Computed values

Ti2TaGaC2 (titanium tantalum gallium carbide) [P63/mmc] by DFT (r2SCAN) → zz component of the Ti electric-field-gradient tensor in its principal axis system 1.98 ×10²¹ V/m², EFG asymmetry parameter η at the Ti site 0.00, magnitude of the Ti quadrupole coupling constant 11.8 MHz, highest zero-field quadrupole resonance frequency of the Ti nuclei 2.53 MHz, zz component of the Ta electric-field-gradient tensor in its principal axis system -5.78 ×10²¹ V/m², EFG asymmetry parameter η at the Ta site 0.00
AsSbTe3 [Pnma] by r²SCAN+rVV10 → average electron effective mass 0.25 m_0
Hf13S24 [P-1] by DFT (r2SCAN) → hafnium 5d occupation number per atom 2.7, sulfur 3p occupation number per atom 4.6, normalized first moment of the occupied S 3p projected density of states about EF -4.15 eV
HIORb2 [P21/m] by r²SCAN+rVV10 → average electron effective mass 0.38 m_0